DFT results

Crystal & Space group & Functional & Remark & Result \\
\hline
CdZnMoWO8 & P2 & DFT-PBE & doubtful & orientationally averaged effective hole mass (harmonic average) 1.103 m₀ \\
ordered Na$_{0.5}$Li$_{0.5}$Ta$_{0.5}$Nb$_{0.5}$O$_3$ & C2, No. 5 & DFT-PBEsol & - & orientationally averaged effective hole mass (harmonic average) 1.874 m₀ \\
Ba$_4$ZrSnHf$_2$O$_{12}$ & I4/mmm, No. 139 & DFT-PBE & doubtful & orientationally averaged effective hole mass (harmonic average) 1.234 m₀ \\
Y$_4$O$_4$TeSe & Cmmm, No. 65 & DFT-PBEsol & - & orientationally averaged effective hole mass (harmonic average) 0.472 m₀; G$_H$ 39.48 GPa; Hill-averaged Young's modulus 103.1 GPa; highest zone-center phonon frequency of the computed cell 605.2 cm-1; Voigt-Reuss-Hill Poisson ratio ν$_{VRH}$ 0.306; longitudinal wave velocity of the polycrystalline aggregate 4.932 km/s \\